According to PBEsol with a finer k-mesh on r2SCAN+rVV10 geometries, a ferroelectric Pca2_1 Hf0.5Zr0.5O2(001) film sandwiched between W(110) electrodes under short-circuit conditions (abrupt-interface single-domain slab with 8 cation planes, ordered cation arrangement, film lattice imposed in plane on bcc W, zero of polarization at cubic fluorite, 1/2 O inserted at the top interface per topmost cation, P toward the bottom electrode) (remark: not checked against measurements; includes any change in the interface's reconstruction) has an energy of the oxidized interface relative to the stoichiometric one (uncorrected, referenced to O2 at 0 K) of -3.92 eV per O added.